DFT results

Q: What does r²SCAN, Reuss's bound at 300 K give for NaLaS2 [R-3m]?
A: The BR (300 K, r2SCAN) is 36.4 GPa.